Calculated properties

Formula; Case; Functional; Remark; Result
a-SiO2 with an OH site density of 4.1 sites/nm²; "reaction [C2H3O2]* + CoCp(CO)2 → [C2H3O2]Co(C5H5)(CO)* + CO (CoCp(CO)2 = dicarbonyl(cyclopentadienyl)cobalt) at a full inhibitor layer of acetic acid (bound by AcOH + OH* → C2H3O2* + H2O; 3.4 per nm²), 1.45 nm² periodic slab model"; HSE06-D3(BJ)//r2SCAN+rVV10; "not checked against measurements; an unconfirmed saddle; its electronic state is in doubt; one patch of a glass that a learned potential made; the slab has a lower form"; "apparent activation energy relative to the separated reactants 1.16 eV; activation barrier relative to the adsorbed state 1.82 eV"
bare Mo(110); "reaction [C6H13S]* + MoO2Cl2 → Cl* + [C6H13S]MoO2Cl* at a full inhibitor layer of hexanethiol (bound by HexSH → C6H13S* + ½ H2; 5.9 per nm²), less one molecule per cell,, 1.54 nm² cell"; rev-vdW-DF2//r2SCAN+rVV10; "not checked against measurements; the reference layer relaxed to a lower form; the top may be a constrained point on the way into the layer"; apparent activation energy relative to the separated reactants 0.43 eV
bare W(110); "reaction [C4H10O3P]H* + MoF6 → [C4H10O3P]MoF5* + HF at a full inhibitor layer of butylphosphonic acid (bound by BuPO3H2 → PC4H10O3* + ½ H2; 5.4 per nm²), 1.48 nm² cell"; r2SCAN+rVV10; "not checked against measurements; an unconfirmed saddle; its electronic state is in doubt"; apparent activation energy relative to the separated reactants -1.03 eV
clean Cu(111); "reaction [C4H9S]* + HfCp2Me2 → Me* + [C4H9S]Hf(C5H5)2Me (HfCp2Me2 = bis(cyclopentadienyl)dimethylhafnium) at a full inhibitor layer of butanethiol (bound by BuSH → C4H9S* + ½ H2; 6.1 per nm²), less one molecule per cell,, 1.48 nm² periodic slab model"; rev-vdW-DF2//r2SCAN+rVV10; "not checked against measurements; a structure isn't fully relaxed; from a constrained structure, not a true saddle"; "apparent activation energy relative to the separated reactants 3.54 eV; activation barrier relative to the adsorbed state 4.04 eV"
clean Ru(0001); "reaction Hf(NMe2)4 → Hf(NMe2)3* + NMe2* (Hf(NMe2)4 = tetrakis(dimethylamido)hafnium) at a full inhibitor layer of 1-octanethiol (bound by OctSH → C8H17S* + ½ H2; 5.7 per nm²), less one molecule per cell,, 1.57 nm² periodic slab model"; r2SCAN+rVV10; "not checked against measurements; from a constrained structure, not a true saddle; the inhibitors move aside, over an unknown barrier; the reference layer relaxed to a lower form"; "apparent activation energy relative to the separated reactants 4.38 eV; activation barrier relative to the adsorbed state 5.00 eV; shift of the transition-state energy by the inhibitor, inhibited less uninhibited surface, each at its best site 7.58 eV"
amorphous HfO2 with 6.7 OH per nm²; "reaction O-H* + HfCl4 → O-HfCl3* + HCl at a full inhibitor layer of dichlorodimethylsilane (bound by SiMe2Cl2 + H* → SiC2H6Cl* + HCl; 3.3 per nm²), less one molecule per cell,, 1.19 nm² cell"; HSE06-D3(BJ)//r2SCAN+rVV10; "not checked against measurements; one patch of a glass that a learned potential made"; "apparent activation energy relative to the separated reactants -0.15 eV; activation barrier relative to the adsorbed state 1.18 eV; shift of the transition-state energy by the inhibitor, inhibited less uninhibited surface, each at its best site 1.62 eV; reaction energy from the separated reactants to the adsorbed products -0.47 eV; overall reaction energy, separated reactants to separated products -0.38 eV"
bare (100) face of TiN; "reaction LaCp3 → C15H14La* + H* (by C-H scission, on the surface's metal atoms; LaCp3 = tris(cyclopentadienyl)lanthanum) at a full inhibitor layer of butanethiol (bound by BuSH → C4H9S* + ½ H2; 5.6 per nm²), 1.78 nm² periodic slab model"; optB88-vdW//r2SCAN+rVV10; "not checked against measurements; from a constrained structure, not a true saddle; other bonds change too; the inhibitors move aside, over an unknown barrier; the reference layer relaxed to a lower form"; "apparent activation energy relative to the separated reactants 6.01 eV; activation barrier relative to the adsorbed state 6.91 eV; shift of the transition-state energy by the inhibitor, inhibited less uninhibited surface, each at its best site 6.10 eV"
amorphous Si3N4 with 4.3 NH2 and 4.3 NH per nm², carrying the product of N-H* + MoCp2H2 → N-MoH2(C5H5)* + CpH; reaction MoH2(C5H5)* + H2 → MoH3* + CpH, 1.16 nm² cell; ωB97M-V//r2SCAN+rVV10; "not checked against measurements; a lower path may exist; its edge-sharing tetrahedra may be unusually reactive; one patch of a glass that a learned potential made; the slab has a lower form"; apparent activation energy relative to the separated reactants 0.66 eV